With DD-r2SCANH, we obtain for a Ni_Ag center in AgTaCl6 (silver tantalum chloride) (R-3, #148) (1 out of 4) a calculated widest gap near the Fermi level of 2.995 eV, a calculated gap between filled and empty levels of 0.000 eV, a net spin moment of the cell of 1 μB and a largest spin moment on one atom of 1.683 μB.

With HSE, we obtain for a Pb_Sn center in SrBi2SnO6 (strontium bismuth tin oxide) (R3, #146) (1 out of 4) a calculated widest gap near the Fermi level of 3.137 eV and a calculated gap between filled and empty levels of 3.137 eV.

Calculations on a V_Sr^{0} center (site 1 of 3) in BaSr3Zr4O12 (barium strontium zirconium oxide) (Pm, #6) (40-site supercell) with r²SCAN yield a calculated widest gap near the Fermi level of 4.012 eV and a calculated gap between filled and empty levels of 0.000 eV.

With sX-LDA, we obtain for a V_Se^{0} center (site 2 of 2) in AgO5Se2 (P-1, #2) (32-site supercell) (remark: doubtful: the cells may be in different spin or electronic states, so their differences needn't come from the stated change) a calculated widest gap near the Fermi level of 1.486 eV and a calculated gap between filled and empty levels of 0.779 eV.